| Formula | Symmetry | System | Method | Result |
|---|---|---|---|---|
| Sn2Ge9Si2 | P2221 | - | HSEsol | magnetic moment 0.0 μB per atom |
| Ti3BO | P21/c | - | r²SCAN | shear modulus 143 GPa; Young's modulus 347 GPa |
| La$_{3}$KTe$_{4}$ | I4/mmm, No. 139 | - | r2SCAN+rVV10 | magnetic moment 0.0 μB per atom |
| Bi$_{2}$PbO$_{4}$ | C2/m, No. 12 | (010) surface | r2SCAN+rVV10 | surface energy 0.2 J/m² |
| NaTa$_{11}$B$_{4}$Bi$_{2}$ | I$\bar{4}$m2, No. 119 | - | r²SCAN | bulk modulus 126 GPa |
| ZnAl2P2S | P3m1 | - | r²SCAN | formation energy -0.8 eV per atom |
| AlTiO3 (aluminum titanium oxide) | Cc | - | r2SCAN+U | volume 10 Å³ per atom |
| ordered Cs$_{0.5}$Na$_{0.5}$Sr$_{3}$Nb$_{8}$O$_{16}$ | Pm, No. 6 | - | r2SCANh | magnetic moment 0.0 μB per atom |
| In5Se7 | R-3 | - | r2SCAN+rVV10 | bulk modulus 41 GPa |
| V$_{19}$S$_{36}$ | P1, No. 1 | - | r²SCAN | formation energy -1.1 eV per atom |
| ordered Mg$_{0.25}$Zn$_{0.75}$Te | I$\bar{4}$2m, No. 121 | (001) surface | r²SCAN | surface energy 0.4 J/m² |
| Al$_{2}$ZnRh$_{2}$Li$_{2}$Si | P$\bar{4}$m2, No. 115 | - | r²SCAN | calculated band gap 0.0 eV |
| Na$_{2}$Si$_{7}$As$_{6}$ | C2/m, No. 12 | - | HSE06 | calculated band gap 1.3 eV |
| BiLa$_{3}$O$_{3}$ | Pnnm, No. 58 | - | r²SCAN | formation energy -3.0 eV per atom |
| MgCaTe$_{2}$ | R$\bar{3}$m, No. 166 | - | DD-RSH-CAM with spin-orbit coupling | calculated excess of the least direct gap over the band gap by DD-RSH-CAM 0.92 eV |
| K$_{3}$Nb$_{3}$O$_{12}$B$_{2}$ | Pmc2$_{1}$, No. 26 | - | r²SCAN | density 3.82 g/cm³; energy above competing phases -10 meV/atom; cohesive energy 6.16 eV/atom |
| SnInCuNiZr$_{2}$ | R3m, No. 160 | - | LDA | density 8.07 g/cm³; energy above competing phases 21 meV/atom |
| Cd15ZnSe16S16 | R3 | - | r²SCAN | volume 23 Å³ per atom |
| LiCaP | Pnma | - | r²SCAN | shear modulus 40 GPa; Young's modulus 95 GPa |
| CuNa$_{2}$SbTe$_{3}$ | P2$_{1}$3, No. 198 | - | r2SCAN+rVV10 | formation energy -0.5 eV per atom |
| ZnBa$_{2}$PoO$_{6}$ | Fm$\bar{3}$m, No. 225 | - | r²SCAN | density 7.49 g/cm³; energy above competing phases -42 meV/atom; cohesive energy 4.47 eV/atom |
| Ca$_{2}$Cs$_{3}$F$_{7}$ | I4/mmm, No. 139 | - | r2SCAN+rVV10 | calculated band gap 7.2 eV |
| Sn$_{8}$Al$_{15}$TlO$_{32}$ | P1, No. 1 | - | r2SCANh | density 4.31 g/cm³ |
| TlFeCO$_{6}$Se | R3, No. 146 | - | r2SCAN+U+rVV10 | density 5.00 g/cm³; energy above competing phases 42 meV/atom |